Calculated properties

rhombohedral Ag8In3Sn (space group R3m, #160), on the lattice of Cu8In3Sn by DFT-r2SCAN -> average nearest-neighbor distance 2.635 Å, average distance from the Ag site to its 6 nearest neighbors 2.501 Å
cubic NbRu2Mg (space group Fm-3m, #225) by DFT-r2SCAN -> average DOS within approximately ±0.2 eV of the Fermi level 0.711 states/eV per atom, ⟨vF⟩ 4.225 10⁵ m/s, Voigt–Reuss–Hill shear modulus 89.24 GPa, VRH-averaged elastic modulus E 233.4 GPa, c11 325.0 GPa, c12 140.9 GPa
tetragonal Ti4Ru2NiAl9 (space group P4mm, #99), +1% uniaxial strain along [001] by DFT-HSE06 -> average DOS within approximately ±0.4 eV of the Fermi level 0.490 states/eV per atom, E_strain 0.600 meV per atom, stress along the uniaxial loading direction (positive for tension) 1.353 GPa
tetragonal Sr4Sc2C (space group I41/amd, #141), at 1.5 GPa by DFT-PBEsol -> mean atomic volume 32 Å³ per atom
tetragonal Ca2MgPd4Al3 (space group P-4m2, #115) by MACE-MPA-0 (machine-learned potential) -> mean atomic volume 20 Å³ per atom
cubic V3PdN (space group Pm-3m, #221) by DFT-r2SCAN -> ΔHf -0.7 eV per atom
monoclinic Na2In2S3Te (space group C2, #5) by DFT-r2SCAN -> mean atomic volume 29 Å³ per atom
PbCd2ZnSe4 (space group P1), Cm order with 46% unlike pairs by DFT-HSE06 -> lattice parameter along the a axis 4.294 Å, cell parameter along the b axis 8.039 Å, cell parameter along the c axis 8.172 Å, D_calc 5.785 g/cm³, average nearest-neighbor distance 2.593 Å